First-principles data

Bi2HgPdO6 (R3) by r2SCAN => average Bader volume of Bi 18.5 Å3, average Bader volume of Hg 17.9 Å3, average Bader volume of Pd 11.5 Å3, average Bader volume of O 12.5 Å3
Ti2MgO5 (C2/c) by r2SCAN => average Bader volume of Mg 4.6 Å3, average Bader volume of Ti 7.0 Å3, average Bader volume of O 13.1 Å3
CoV5 (Cmmm) by r2SCAN => average Bader volume of V 12.2 Å3, average Bader volume of Co 15.3 Å3
Au8Zn (Immm) by r2SCAN => average Bader volume of Au 17.9 Å3, average Bader volume of Zn 11.4 Å3
Ag2Ga13 (R-3m) by r2SCAN => average Bader volume of Ag 20.2 Å3, average Bader volume of Ga 19.1 Å3
HgPd6Pu (P4/mmm) by r2SCAN => average Bader volume of Pu 17.0 Å3, average Bader volume of Pd 16.6 Å3, average Bader volume of Hg 18.1 Å3
Mn2CuZn9 (P-1) by r2SCAN => average Bader volume of Mn 12.9 Å3, average Bader volume of Cu 13.6 Å3, average Bader volume of Zn 14.0 Å3
Sc2GaGe (Amm2) by r2SCAN => average Bader volume of Sc 12.4 Å3, average Bader volume of Ga 25.4 Å3, average Bader volume of Ge 27.6 Å3
Zr2FeCaN4 (Cmcm) by r2SCAN => average Bader volume of Ca 12.2 Å3, average Bader volume of Fe 9.3 Å3, average Bader volume of Zr 11.1 Å3, average Bader volume of N 14.2 Å3
Al6IrBa (P4/mmm) by r2SCAN => average Bader volume of Ba 25.8 Å3, average Bader volume of Ir 40.4 Å3, average Bader volume of Al 16.3 Å3
V3Ta2Si (P63/mmc) by r2SCAN => average Bader volume of Ta 16.9 Å3, average Bader volume of V 12.1 Å3, average Bader volume of Si 17.3 Å3
PaSBr3 (C2/m) by r2SCAN+rVV10 => average Bader volume of Pa 19.0 Å3, average Bader volume of S 30.3 Å3, average Bader volume of Br 33.5 Å3
CuNi2La (R3m) by r2SCAN => average Bader volume of La 22.7 Å3, average Bader volume of Ni 15.9 Å3, average Bader volume of Cu 15.5 Å3
AuCeN (P4/nmm) by r2SCAN => average Bader volume of Ce 17.4 Å3, average Bader volume of Au 26.6 Å3, average Bader volume of N 12.8 Å3
Bi3Ba4TlO12 (C2/m) by r2SCAN => average Bader volume of Tl 15.0 Å3, average Bader volume of Ba 23.7 Å3, average Bader volume of Bi 13.6 Å3, average Bader volume of O 14.5 Å3
D03 SnCu3 by r2SCAN => average Bader volume of Cu 12.8 Å3, average Bader volume of Sn 18.0 Å3
CuSeO4 (P21/m) by r2SCAN => average Bader volume of Cu 9.2 Å3, average Bader volume of Se 8.4 Å3, average Bader volume of O 13.9 Å3
TlIn2I3 (P21/m) by r2SCAN+rVV10 => average Bader volume of Tl 30.2 Å3, average Bader volume of In 28.4 Å3, average Bader volume of I 44.8 Å3
In3PtIrTi3 (P-6) by r2SCAN => average Bader volume of Ti 10.7 Å3, average Bader volume of Ir 23.1 Å3, average Bader volume of Pt 23.3 Å3, average Bader volume of In 21.5 Å3
Rh2Mg3Sc3 (P-62m) by r2SCAN => average Bader volume of Sc 12.7 Å3, average Bader volume of Mg 14.6 Å3, average Bader volume of Rh 38.2 Å3
RaZnPH (P3m1) by r2SCAN => average Bader volume of Ra 29.2 Å3, average Bader volume of Zn 15.3 Å3, average Bader volume of P 30.5 Å3, average Bader volume of H 8.2 Å3
double perovskite ReBa2LiO6 by r2SCAN => average Bader volume of Li 3.2 Å3, average Bader volume of Ba 21.5 Å3, average Bader volume of Re 8.4 Å3, average Bader volume of O 13.2 Å3
Pr7Li8Ge10 (Cmmm) by r2SCAN => average Bader volume of Li 3.6 Å3, average Bader volume of Pr 22.9 Å3, average Bader volume of Ge 33.2 Å3
Ni7Sc (P-6m2) by r2SCAN => average Bader volume of Sc 9.1 Å3, average Bader volume of Ni 11.8 Å3
ZrInAuS3 (Cmcm) by r2SCAN => average Bader volume of Au 25.9 Å3, average Bader volume of In 19.8 Å3, average Bader volume of Zr 12.8 Å3, average Bader volume of S 26.2 Å3
La4S2Br3 (P-3m1) by r2SCAN+rVV10 => average Bader volume of La 23.9 Å3, average Bader volume of S 27.3 Å3, average Bader volume of Br 36.2 Å3
TlVO2(SO4)·3H2O (P21) by r2SCAN => average Bader volume of Tl 28.6 Å3, average Bader volume of V 6.7 Å3, average Bader volume of H 1.8 Å3, average Bader volume of S 3.5 Å3, average Bader volume of O 15.8 Å3
Ni3Cs2S4 (P63/mmc) by r2SCAN+rVV10 => average Bader volume of Cs 37.1 Å3, average Bader volume of Ni 13.6 Å3, average Bader volume of S 25.9 Å3
TaNbB4 (Immm) by r2SCAN => average Bader volume of Ta 11.4 Å3, average Bader volume of Nb 11.3 Å3, average Bader volume of B 8.1 Å3
Al3NiHf (Pnma) by r2SCAN => average Bader volume of Hf 17.0 Å3, average Bader volume of Ni 27.6 Å3, average Bader volume of Al 11.1 Å3
Y2IrPd3In2 (P3m1) by r2SCAN => average Bader volume of Y 15.2 Å3, average Bader volume of Ir 25.0 Å3, average Bader volume of Pd 21.9 Å3, average Bader volume of In 19.7 Å3
In6Zr5Y (Immm) by r2SCAN => average Bader volume of Y 16.7 Å3, average Bader volume of Zr 18.9 Å3, average Bader volume of In 26.6 Å3